β-Li3PO4, F_O (site 2 of 3), 1 in every 16 substituted
functional: SevenNet-l3i5 (machine-learned potential)
substitutional energy: 1.4 eV